vdW-DF-C09 run on Pb4Sn4Te5Se3 (Cm) (remark: doubtful: it includes the strain energy of another functional's geometry) finished: PbSnSe2–PbSnTe2 mixing energy (P21/m endmembers as reference) = 44.02 meV per atom